Computed values

According to r2SCAN, the (10-12) surface of Ni2Ga in P63/mmc (no spin) has an electron work function of 4.79 eV.
At the phonons alone in PBEsol, with the spins held in order, at 300 K level, GaCoFe$_{3}$ in Cm, no. 8 shows a phonon-limited electron mean free path at room temperature of 15.0 nm and a resistivity due to electron-phonon scattering at room temperature of 13.62 μΩ cm.
At the HSE06 level, Sr2GaTaO6 in I4/m shows a calculated lowest direct bandgap of 5.74 eV, a calculated band gap including spin-orbit coupling of 5.64 eV, a density ρ of 7.08 g/cm3 and a signed distance to the hull of all other phases (positive above) of -16 meV atom⁻¹.
According to r2SCAN, RuCoGd in Imma, no. 74 has a maximum local moment m$_{max}$ of 7.29 Bohr magnetons, a magnetization of 1.17 T, an abs(P(E$_{F}$)) of 45 % and an energy advantage of parallel spin alignment over the best alternative arrangement of -77 meV per magnetic atom.
At the HSE06 level, MnAg$_{2}$SiSe$_{4}$ in Pmn2$_{1}$, no. 31 shows a calculated lowest direct bandgap of 1.98 eV.
At the Boltzmann equation in r²SCAN+rVV10 level, CsTeSe$_{3}$ in P2$_{1}$/c, no. 14 shows a wave-like tunneling fraction of the lattice thermal conductivity at room temperature from the Boltzmann transport equation with r2SCAN of 22.41 %, a κ$_{L}$,max/κ$_{L}$,min at room temperature (r2SCAN, BTE) of 1.55, a smallest eigenvalue of the κ$_{L}$ tensor at room temperature (r2SCAN-BTE) of 0.42 W m⁻¹ K⁻¹, a r2SCAN Boltzmann-equation mean phonon linewidth relative to frequency at room temperature of 3.85 % and an average lattice thermal conductivity at room temperature (r2SCAN+rVV10) of 0.544 W m⁻¹ K⁻¹.
According to HSE06, RhLa$_{3}$O$_{6}$ in R-3, no. 148 has an average volume per atom of 15.4 Å³/atom.
At the HSE06 with spin-orbit coupling level, Pb$_{6}$Te$_{5}$ in C2/m, no. 12 shows an energy gap E$_{g}$ from HSE06 with spin-orbit interaction of 0.00 eV and an E$_{inv}$ (HSE06, negative for inverted bands) of -0.32 eV.
At the r2SCAN level, Ga$_{2}$Rh in Fm-3m, no. 225 shows a magnetic moment per atom of 0.00 μB/atom.
At the r²SCAN+rVV10 level, InCuLa in P-62m, no. 189 shows a magnetic moment per atom of 0.00 μB/atom.
According to a fit to the RPA's screening (on r²SCAN's bands), AlYCO in P6$_{3}$mc, no. 186 has a screening wavenumber of 1.36 Å⁻¹.
According to r²SCAN+rVV10, SrSb$_{2}$O$_{7}$B$_{2}$ in P6$_{3}$/m, no. 176 has a calculated VBM–CBM gap of 3.29 eV.
At the Boltzmann equation in r²SCAN+rVV10, with Cd's mass set to 65.4 level, CdMgTe$_{2}$ in P-4m2, no. 115 (temperature: 300, mass of: Cd, mass: 65.4) shows a Tr(κ$_{ph}$)/3 at room temperature from the phonon Boltzmann equation at the r2SCAN level, with one atomic species assigned a different mass of 7.84 W m⁻¹ K⁻¹, a largest principal value of the r2SCAN BTE lattice thermal conductivity tensor at room temperature with the mass of one element artificially altered of 7.98 W m⁻¹ K⁻¹, a lattice thermal conductivity along the least conductive direction at room temperature (BTE, r2SCAN, one element's atomic mass modified) of 7.55 W m⁻¹ K⁻¹, a lattice thermal conductivity anisotropy κ$_{max}$/κ$_{min}$ at room temperature with one element's mass changed (BTE, r2SCAN) of 1.06, an orientationally averaged lattice thermal conductivity κ$_{l}$ at room temperature with monoisotopic elements and mass substitution on one species (Peierls–Boltzmann equation, r2SCAN) of 8.06 W m⁻¹ K⁻¹ and a mean phonon Γ/ω at room temperature (r2SCAN BTE, atomic mass of one species altered) of 1.24 %.
At the r²SCAN+rVV10 level, Ti5Mo3 in C2/m (remark: the magnetic order is undecided) shows a maximum local moment m$_{max}$ of 0.30 Bohr magnetons, a magnetization of 0.00 T, an abs(P(E$_{F}$)) of 0.00 % and an energy advantage of parallel spin alignment over the best alternative arrangement of -3 meV per magnetic atom.
At the PBEsol level, Ir$_{3}$Ni$_{2}$Sr in P6/mmm, no. 191 shows a magnetic moment per atom of 0.00 μB/atom.
At the r2SCAN level, TaLaBa$_{2}$O$_{6}$ in C2/m, no. 12 shows a formation enthalpy of -3.38 eV/atom.